Computed values

r2SCAN+D3(BJ)-ATM run on Ba2AgO6I in R-3, neutral Ba vacancy, 40-atom cell, from the pure elements finished: formation energy = 9.3 eV